r2SCAN+rVV10 predicts that ThRh<sub>3</sub>(110)/LaSb<sub>5</sub>O<sub>12</sub>(10-14) has a shortest distance across of 2.03 Å.
r2SCAN+rVV10 with HSE06 band edges gives the Al(111)/Sr<sub>4</sub>As<sub>2</sub>O(101) interface (remark: this method failed a lab check: a barrier's change between two metals on one substrate) an electron barrier of 0.877 eV and a hole barrier of 0.871 eV.